{"formula": "a-HfO2 with a surface OH coverage of 6.7 per nm²", "case": "reaction O-H* + HfCp2Cl2 → O-Hf(C5H5)2Cl* + HCl (HfCp2Cl2 = dichlorobis(cyclopentadienyl)hafnium) at a full inhibitor layer of butanethiol (bound by BuSH + OH* → C4H9S* + H2O; 3.3 per nm²), less one molecule per cell,, 1.19 nm² cell, gas at 10 Pa", "xc": "transition-state theory on r²SCAN+rVV10", "remark": "not checked against measurements; from a constrained structure, not a true saddle; one patch of a glass that a learned potential made; with estimated vibrations", "log10(r_net / s⁻¹) per site at 150 °C, competing reactions neglected": 3.1, "log10(r_net / s⁻¹) per site at 250 °C, competing reactions neglected": 2.7, "log10(r_net / s⁻¹) per site at 350 °C, competing reactions neglected": 2.5}
{"formula": "amorphous Al2O3 with 7.2 OH per nm²", "case": "reaction O-H* + AlMe3 → O-AlMe2* + CH4 (AlMe3 = trimethylaluminium) at a full inhibitor layer of bis(dimethylamino)dimethylsilane (bound by SiMe2(NMe2)2 + H* → SiC4H12N* + C2H7N; 1.8 per nm²), 1.11 nm² cell, gas at 10 Pa", "xc": "transition-state theory on rev-vdW-DF2//r²SCAN+rVV10", "remark": "not checked against measurements; one patch of a glass that a learned potential made; the slab has a lower form; with estimated vibrations", "log10(r_net / s⁻¹) per site at 150 °C, competing reactions neglected": 0.9, "log10(r_net / s⁻¹) per site at 250 °C, competing reactions neglected": 1.7, "log10(r_net / s⁻¹) per site at 350 °C, competing reactions neglected": 1.1}
{"formula": "W(110) (clean surface)", "case": "reaction HfCp(NMe2)3 → C11H22HfN3* + H* (by C-H scission; HfCp(NMe2)3 = (cyclopentadienyl)tris(dimethylamido)hafnium) at a full inhibitor layer of thiophene (bound by thiophene → C4H4S*; 2.7 per nm²), less one molecule per cell,, 1.48 nm² cell, gas at 10 Pa", "xc": "transition-state theory on r²SCAN+rVV10", "remark": "not checked against measurements; assumes that the H is carried off; from a constrained structure, not a true saddle; the true top may be higher; with estimated vibrations", "log10(r_net / s⁻¹) per site at 150 °C, competing reactions neglected": 4.1, "log10(r_net / s⁻¹) per site at 250 °C, competing reactions neglected": 3.0, "log10(r_net / s⁻¹) per site at 350 °C, competing reactions neglected": 1.4}
{"formula": "4H-SiC(0001) with 1 ML of OH (one atop each surface Si)", "case": "reaction O-H* + HfCl4 → O-HfCl3* + HCl, 0.98 nm² cell, gas at 10 Pa", "xc": "transition-state theory on optB88-vdW//r²SCAN+rVV10", "remark": "r2SCAN+rVV10 missed its lab check on sticking probabilities; an unconfirmed saddle; on the hexagonally stacked one of this polytype's two terraces; with estimated vibrations", "log10(r_net / s⁻¹) per site at 150 °C, competing reactions neglected": 4.2, "log10(r_net / s⁻¹) per site at 250 °C, competing reactions neglected": 4.1, "log10(r_net / s⁻¹) per site at 350 °C, competing reactions neglected": 4.1, "log10(r_net / s⁻¹) per site at 450 °C, competing reactions neglected": 4.0}
{"formula": "a-SiO2 with a surface OH coverage of 4.1 per nm²", "case": "reaction O-H* + Hf(NMe2)4 → O-Hf(NMe2)3* + HNMe2 (Hf(NMe2)4 = tetrakis(dimethylamido)hafnium) at a full inhibitor layer of trimethoxy(phenyl)silane (bound by SiPh(OMe)3 + H* → SiC8H11O2* + CH4O; 2.1 per nm²), 1.45 nm² cell, gas at 10 Pa", "xc": "transition-state theory on HSE06-D3(BJ)//r²SCAN+rVV10", "remark": "not checked against measurements; one patch of a glass that a learned potential made; the slab has a lower form; the top may be a constrained point on the way into the layer; with estimated vibrations", "log10(r_net / s⁻¹) per site at 150 °C, competing reactions neglected": -7.3, "log10(r_net / s⁻¹) per site at 250 °C, competing reactions neglected": -7.2, "log10(r_net / s⁻¹) per site at 350 °C, competing reactions neglected": -7.2}
{"formula": "Ru(0001) (clean surface)", "case": "reaction MoCl5 → MoCl4* + Cl* at a full inhibitor layer of butanal (bound by butanal → C4H7O* + ½ H2; 3.8 per nm²), 1.57 nm² cell, gas at 10 Pa", "xc": "transition-state theory on optB88-vdW//r²SCAN+rVV10", "remark": "not checked against measurements; a higher saddle may lie on the way; from a constrained structure, not a true saddle; the adsorbed precursor is ionized, so this holds only at about one per cell; the inhibitors move aside, over an unknown barrier; the product can fall back, so it assumes a further step that takes 1 s; the top may be a constrained point on the way into the layer; with estimated vibrations", "log10(r_net / s⁻¹) per site at 250 °C, competing reactions neglected": 4.1, "log10(r_net / s⁻¹) per site at 400 °C, competing reactions neglected": 0.6, "log10(r_net / s⁻¹) per site at 550 °C, competing reactions neglected": -2.0}
{"formula": "NH2/NH-terminated amorphous Si3N4 (4.3 NH2/nm², 4.3 NH/nm²)", "case": "reaction N-H* + HfCp(NMe2)3 → N-Hf(C5H5)(NMe2)2* + HNMe2 (HfCp(NMe2)3 = (cyclopentadienyl)tris(dimethylamido)hafnium) at a full inhibitor layer of hexafluoroacetylacetone (enol) (bound by Hhfac + NH2* → C5HO2F6* + NH3; 1.7 per nm²), less one molecule per cell,, 1.16 nm² cell, gas at 10 Pa", "xc": "transition-state theory on HSE06-D3(BJ)//r²SCAN+rVV10", "remark": "not checked against measurements; its edge-sharing tetrahedra may be unusually reactive; one patch of a glass that a learned potential made; the slab has a lower form; with estimated vibrations", "log10(r_net / s⁻¹) per site at 150 °C, competing reactions neglected": 1.3, "log10(r_net / s⁻¹) per site at 250 °C, competing reactions neglected": 0.2, "log10(r_net / s⁻¹) per site at 350 °C, competing reactions neglected": -0.4}
{"formula": "amorphous Ta2O5 with 4.7 OH per nm²", "case": "reaction O-H* + Ru(EtCp)2 → O-Ru(EtCp)* + EtCpH (Ru(EtCp)2 = bis(ethylcyclopentadienyl)ruthenium) at a full inhibitor layer of ethanol (bound by EtOH + OH* → C2H5O* + H2O; 4.7 per nm²), less one molecule per cell,, 1.27 nm² cell, gas at 10 Pa", "xc": "transition-state theory on HSE06-D3(BJ)//r²SCAN+rVV10", "remark": "not checked against measurements; from a constrained structure, not a true saddle; one patch of a glass that a learned potential made; the slab has a lower form; with estimated vibrations", "log10(r_net / s⁻¹) per site at 150 °C, competing reactions neglected": -16.0, "log10(r_net / s⁻¹) per site at 250 °C, competing reactions neglected": -13.4, "log10(r_net / s⁻¹) per site at 350 °C, competing reactions neglected": -11.6}
{"formula": "Cu(111) (clean surface)", "case": "reaction [C2H2O2]H* + RuO4 → [C2H2O2]ORuO2(OH)* at a full inhibitor layer of acetic acid (bound by AcOH → C2H3O2* + ½ H2; 6.7 per nm²), 1.48 nm² cell, gas at 10 Pa", "xc": "transition-state theory on optB88-vdW//r²SCAN+rVV10", "remark": "not checked against measurements; from a constrained structure, not a true saddle; the adsorbed precursor is ionized, so this holds only at about one per cell; the product can fall back, so it assumes a further step that takes 1 s; with estimated vibrations", "log10(r_net / s⁻¹) per site at 150 °C, competing reactions neglected": -2.6, "log10(r_net / s⁻¹) per site at 250 °C, competing reactions neglected": -4.6, "log10(r_net / s⁻¹) per site at 350 °C, competing reactions neglected": -5.9}
{"formula": "Cu2O(100) model of the Cu native oxide, with 5.6 bridging OH sites per nm²", "case": "reaction CoCp(CO)2 → Co(C5H5)(CO)* + CO (CoCp(CO)2 = dicarbonyl(cyclopentadienyl)cobalt), 1.43 nm² cell, gas at 10 Pa", "xc": "transition-state theory on optB88-vdW//r²SCAN+rVV10", "remark": "r2SCAN+rVV10 missed its lab check on sticking probabilities; a structure isn't fully relaxed", "log10(r_net / s⁻¹) per site at 150 °C, competing reactions neglected": -8.5, "log10(r_net / s⁻¹) per site at 250 °C, competing reactions neglected": -6.5, "log10(r_net / s⁻¹) per site at 350 °C, competing reactions neglected": -5.2, "log10(r_net / s⁻¹) per site at 450 °C, competing reactions neglected": -4.3}
{"formula": "m-ZrO2(-111) hydroxylated with 4.5 bridging OH nm⁻²", "case": "reaction O-H* + MoO2Cl2 → O-MoO2Cl* + HCl at a full inhibitor layer of trimethoxy(propyl)silane (bound by Si(nPr)(OMe)3 + H* → SiC5H13O2* + CH4O; 2.3 per nm²), 1.33 nm² cell, gas at 10 Pa", "xc": "transition-state theory on optB88-vdW//r²SCAN+rVV10", "remark": "not checked against measurements; no saddle was found; other bonds change too; the products lie above the transition state; with estimated vibrations", "log10(r_net / s⁻¹) per site at 250 °C, competing reactions neglected": -7.7, "log10(r_net / s⁻¹) per site at 400 °C, competing reactions neglected": -6.0, "log10(r_net / s⁻¹) per site at 550 °C, competing reactions neglected": -4.9}
{"formula": "clean TiN (100) facet", "case": "reaction Ru(EtCp)2 → C14H17Ru* + H* (by C-H scission, on the surface's metal atoms; Ru(EtCp)2 = bis(ethylcyclopentadienyl)ruthenium) at a full inhibitor layer of hexanethiol (bound by HexSH → C6H13S* + ½ H2; 5.6 per nm²), 1.78 nm² cell, gas at 10 Pa", "xc": "transition-state theory on r²SCAN+rVV10", "remark": "not checked against measurements; from a constrained structure, not a true saddle; its electronic state is in doubt; the final products' energy is unknown; with estimated vibrations", "log10(r_net / s⁻¹) per site at 150 °C, competing reactions neglected": -77.5, "log10(r_net / s⁻¹) per site at 250 °C, competing reactions neglected": -62.9, "log10(r_net / s⁻¹) per site at 350 °C, competing reactions neglected": -52.9}